formula  system  method  result
the second intermediate in the aqueous cleavage of the Si-H bond of Si(OH)2F-H by F⁻  3 further explicit waters, etchant at 1 mol/L, associative path; at this point: with the bond broken and a new group on the center  ωB97M-V/SMD//B3LYP-D4  intrinsic atomic orbital (IAO) charge on the Si center 2.05 e; IAO charge on the leaving H -0.53 e
third intermediate in the aqueous cleavage of the Si-Ge bond of SiH2(GeH3)-GeH3 (a cluster model of SiGe) by F⁻  3 further explicit waters, etchant at 1 mol/L, associative path; at this point: with the bond broken and a new group on the center  ωB97M-V/SMD//B3LYP-D4  intrinsic atomic orbital (IAO) charge on the Si center 0.94 e; IAO charge on the leaving Ge -0.40 e
third transition state in the aqueous cleavage of the Si-Si bond of Si(OH)2F-SiH3 (a cluster model of silicon) by F⁻  3 further explicit waters, etchant at 1 mol/L, associative path; at this point: H transfer  ωB97M-V/SMD//B3LYP-D4  intrinsic atomic orbital (IAO) charge on the Si center 2.02 e; IAO charge on the leaving Si -0.10 e
second intermediate in the aqueous cleavage of the Si-H bond of SiH(GeH3)2-H (a cluster model of SiGe) by OH⁻  3 further explicit waters, etchant at 1 mol/L, associative path; at this point: with the bond broken and a new group on the center  ωB97M-V/SMD//B3LYP-D4  intrinsic atomic orbital (IAO) charge on the Si center 0.78 e; IAO charge on the leaving H -0.51 e; WBI of the newly formed Si–O bond 0.80
second intermediate in the aqueous cleavage of the Si-Si bond of Si(OH)-Si under the dimer of a nine-atom cage cut from Si(100) and capped with H (a cluster model of silicon) by F⁻  3 further explicit waters, etchant at 1 mol/L, associative path; at this point: with the bond broken and a new group on the center  ωB97M-V/SMD//B3LYP-D4  intrinsic atomic orbital (IAO) charge on the Si center 1.15 e; IAO charge on the leaving Si -0.30 e; WBI of the newly formed Si–F bond 0.62
third transition state in the aqueous cleavage of the Si-Si bond of SiH(GeH3)2-SiH3 (a cluster model of SiGe) by F⁻  3 further explicit waters, etchant at 1 mol/L, associative path; at this point: Si-O forms and H transfer  ωB97M-V/SMD//B3LYP-D4  intrinsic atomic orbital (IAO) charge on the Si center 0.81 e; IAO charge on the leaving Si -0.08 e; Wiberg bond index of the forming Si–O bond 0.29
the third transition state in the aqueous cleavage of the Si-Si bond of Si(GeH3)(SiH3)(OH)-SiH3 (a cluster model of SiGe) by F⁻  3 further explicit waters, etchant at 1 mol/L, associative path; at this point: H transfer  ωB97M-V/SMD//B3LYP-D4  intrinsic atomic orbital (IAO) charge on the Si center 1.14 e; IAO charge on the leaving Si -0.08 e
second intermediate in the aqueous oxidation of the Si-Si bond of SiF-Si across the dimer of a nine-atom cage cut from Si(100) and capped with H (a cluster model of silicon) by HO2⁻  3 further explicit waters, etchant at 1 mol/L, multistep oxidation; at this point: with the bond broken and a new group on the center  ωB97M-V/SMD//B3LYP-D4  intrinsic atomic orbital (IAO) charge on the Si center 1.13 e; IAO charge on the leaving Si -0.43 e; WBI of the newly formed Si–O bond 0.80
third transition state in the aqueous cleavage of the Si-Si bond of SiH(OSiH3)2-SiH3 (a cluster model of silicon's native oxide) by HF2⁻  3 further explicit waters, etchant at 1 mol/L, associative path; at this point: 2 H transfers  ωB97M-V/SMD//B3LYP-D4  intrinsic atomic orbital (IAO) charge on the Si center 1.74 e; IAO charge on the leaving Si -0.17 e
the second intermediate in the aqueous cleavage of the Si-Ge bond of Si(OSiH3)3-GeH3 (a cluster model of SiGe under its native oxide) by HF2⁻  3 further explicit waters, etchant at 1 mol/L, associative path; at this point: with the bond broken and a new group on the center  ωB97M-V/SMD//B3LYP-D4  intrinsic atomic orbital (IAO) charge on the Si center 2.00 e; IAO charge on the leaving Ge -0.39 e; WBI of the newly formed Si–F bond 0.63
second intermediate in the aqueous cleavage of the Si-Si bond of SiH2(OH)-Si(SiH3)(GeH3)2 (a cluster model of SiGe) by F⁻  3 further explicit waters, etchant at 1 mol/L, associative path; at this point: with the bond broken and a new group on the center  ωB97M-V/SMD//B3LYP-D4  intrinsic atomic orbital (IAO) charge on the Si center 1.44 e; IAO charge on the leaving Si -0.42 e; WBI of the newly formed Si–F bond 0.60
second intermediate in the aqueous cleavage of the Si-Ge bond of Si(GeH3)(OH)2-GeH3 (a cluster model of SiGe) by HF2⁻ with NH4⁺  3 further explicit waters, etchant at 1 mol/L, its parts already together, associative path; at this point: with the bond broken and a new group on the center  ωB97M-V/SMD//B3LYP-D4  intrinsic atomic orbital (IAO) charge on the Si center 1.61 e; IAO charge on the leaving Ge -0.35 e; WBI of the newly formed Si–F bond 0.62